Calculated properties

GGA-PBEsol gives the (100) surface of In2La4O (No. 139) (12.2 Å film) a surface energy per unit area of 0.9 J/m².